Q: What does Boltzmann equation in PET-MAD, on a structure that the potential relaxed and DFT didn't, with Na's mass set to 39.1 give for NaYMg4Se6 (space group No. 164) (temperature: 300, mass of: Na, mass: 39.1)?
A: The average κL at 300 K (MLIP, BTE, one element's mass modified) is 5.80 W/m-K, the lattice thermal conductivity along the most conductive direction at 300 K from the Boltzmann transport equation (machine-learned potential, atomic mass of one element changed) is 7.48 W/m-K, the lattice thermal conductivity along the least conductive direction at 300 K (BTE, machine-learned potential, atomic mass of one element changed) is 2.45 W/m-K, the κ_lat anisotropy (max/min) at 300 K from the phonon BTE using an ML potential, with mass substitution on one element is 3.05, the average isotopically pure lattice thermal conductivity at 300 K (BTE, machine-learning potential, atomic mass of one element changed) is 6.10 W/m-K and the mean frequency-normalised phonon broadening at 300 K from Boltzmann transport using an ML force field with one element's atomic mass artificially changed is 1.20 %.

Q: What does DFT (r2SCAN) give for Hf4CN3 (space group P-3m1)?
A: The ρ is 13.22 g/cm3, the signed distance to the hull of all other phases (positive above) is 155 meV atom⁻¹, the cohesive energy per atom is 7.52 eV per atom and the density of states at the Fermi level is 0.19 per eV per atom.